AlN, nearest-neighbor Va_Al–Va_N pair, charge -1, spin 1/2, about Cs symmetry, nucleus: Al with 4 N at 1.87 to 1.93 Å, 5.05 Å from the atom with the most spin, mean of 2 alike / hybrid DFT (HSE06) (remark: the isotropic part lacks core polarization) / principal ²⁷Al hyperfine coupling of smallest magnitude 5.46 MHz / intermediate-magnitude principal value of the ²⁷Al hyperfine tensor 5.61 MHz / aluminum-27 A-tensor principal value with the largest magnitude 7.87 MHz
α-Al2O3, nearest-neighbor Si_Al–Va_Al pair, charge +1, spin 3/2, about C3 symmetry, nucleus: Al with 6 O at 1.80 to 2.07 Å, 1.94 Å from the atom with the most spin, mean of 3 alike / hybrid DFT (HSE06) (remark: the ground state is unsure; the isotropic part lacks core polarization) / principal ²⁷Al hyperfine coupling of smallest magnitude -4.52 MHz / intermediate-magnitude principal value of the ²⁷Al hyperfine tensor -5.83 MHz / aluminum-27 A-tensor principal value with the largest magnitude -6.05 MHz